Calculated properties

NaHgBiF6 (P3), neutral F vacancy (next to 1 Bi, 8 F, 2 Hg and 1 Na), 27 atoms per supercell by r2SCAN meta-GGA => net spin moment of the cell 1 μB, largest spin moment on one atom 0.329 μB
Ti2W2AlC3 (P63mc) by r2SCAN meta-GGA => formation energy -0.6 eV/atom
SrY2F8 (C2/m) by HSE06 hybrid DFT => formation energy -4.3 eV/atom
Hf2TiCrC4 (C2/m), (010) surface, 6.3 Å film by r2SCAN meta-GGA (remark: doubtful) => surface energy 3.2 J/m2
(100)-oriented AuSb surface (Pnma), d_slab = 12.3 Å by HSE06 hybrid DFT => computed band gap 0.0 eV
Nb3Si5C8 (P3m1), N substituting for C (site 4 of 8), 4.17% N by r2SCAN meta-GGA => lattice constant a 3.174 Å, lattice constant c 21.65 Å, mean distance from the doped site to its 4 nearest neighbours 1.950 Å, change in volume per atom -0.390 %
CoAg (P-3m1) by TASK => density of states within about 0.4 eV of the Fermi level 0.649 states/eV per atom, spin polarisation near the Fermi level -64.63 %, largest spin moment on one atom 2.062 μB
GeSiS3 (P21/c) by r2SCAN+rVV10 => mean spacing of the layers 6.733 Å